Simulation summary

According to r2SCAN, CuPd2W (P4/mmm) has a Fermi-level DOS projected onto W 5d orbitals (per eV per W atom) of 0.85, a Fermi-level DOS projected onto Pd 4d orbitals (per eV per Pd atom) of 0.27 and a Fermi-level DOS projected onto Cu 3d orbitals (per eV per Cu atom) of 0.13.

According to r2SCAN, Au2RhSr3 (Pnma) has a Fermi-level DOS projected onto Sr 4d orbitals (per eV per Sr atom) of 0.53, a Fermi-level DOS projected onto Rh 4d orbitals (per eV per Rh atom) of 0.64 and a Fermi-level DOS projected onto Au 5d orbitals (per eV per Au atom) of 0.068.

At the r2SCAN level, Mg5Pt4Ga (P4/mmm) shows a Fermi-level DOS projected onto Pt 5d orbitals (per eV per Pt atom) of 0.26, a Fermi-level DOS projected onto Ga 4s orbitals (per eV per Ga atom) of 0.13 and a Fermi-level DOS projected onto Ga 4p orbitals (per eV per Ga atom) of 0.39.

At the r²SCAN+rVV10 level, SnLa4As2Se (P2/m) shows a Fermi-level DOS projected onto La 5d orbitals (per eV per La atom) of 0.20, a Fermi-level DOS projected onto La 4f orbitals (per eV per La atom) of 0.032, a Fermi-level DOS projected onto Sn 5s orbitals (per eV per Sn atom) of 0.001, a Fermi-level DOS projected onto Sn 5p orbitals (per eV per Sn atom) of 0.41, a Fermi-level DOS projected onto As 4s orbitals (per eV per As atom) of 0.001 and a Fermi-level DOS projected onto As 4p orbitals (per eV per As atom) of 0.059.